crystal & space group & method & remark & hole effective mass (harmonic mean over directions) [m0] \\
\hline
orthorhombic ZnMg$_{3}$Na$_{2}$Rb$_{2}$As$_{4}$ & Fmm2 & rev-vdW-DF2 & doubtful & 0.521 \\
rhombohedral HgMg$_{3}$Se$_{2}$Te$_{2}$ & R3m & r2SCAN meta-GGA & - & 0.263 \\